bare IrO2(110) surface, etch step HCl(g) → Cl (on 1 Ir) + H (on 1 O) (HCl splitting its H-Cl bond, starting over Ir and O), 1.20 nm² cell / r²SCAN+rVV10 (remark: not checked against measurements; no saddle was found) / Ea from the initial state of the path 0.00 eV
amorphous WO3 with 4.1 OH per nm² (a model of tungsten's native oxide), reaction O-H* + MoOCl4 → O-MoCl4(OH)*, 1.46 nm² cell / HSE06-D3(BJ)//r²SCAN+rVV10 (remark: r2SCAN+rVV10 missed its lab check on barriers; one patch of a glass that a learned potential made; other bonds change too; the saddle may be that of another motion) / activation energy Ea referenced to the adsorbed state 1.00 eV / TS energy relative to separated reactants -0.12 eV